Au2In3Sb [P-4m2], Zn substituting for Au, 1 in 8
functional: r²SCAN
substitution energy: 0.76 eV

Ag3PS4 [Pmn21], Bi substituting for Ag (site 1 of 2), 1 in 12
functional: r²SCAN
substitution energy: 0.92 eV

Ca2Ir4InGe3 [C222], Co substituting for Ir (site 1 of 3), 1 in 12
functional: HSE
substitution energy: 1.45 eV

In6Se5S [P3m1], Cl substituting for S, 1 in 4
functional: PET-OMat-S+D3(BJ) (machine-learned potential)
substitution energy: -0.03 eV

InPd₃Sr₂Ge₄ [C222], Si_Ge defect (site 2 of 3), 1-in-12 replacement
functional: MS0
remark: doubtful: it includes the strain energy of another functional's geometry
substitution energy: 0.36 eV

Ta3V3O13 [Cm], S substituting for O (site 12 of 13), 1 in 26
functional: r²SCAN
substitution energy: 4.70 eV

Bi₂SnGa₂ [I4/mmm], Pb_Sn defect, 1-in-5 replacement
functional: MACE-MPA-0 (machine-learned potential)
substitution energy: -0.23 eV

TlCaI₃, Hg_Tl defect in a sheet, 1-in-6 replacement
functional: HSE
substitution energy: 1.60 eV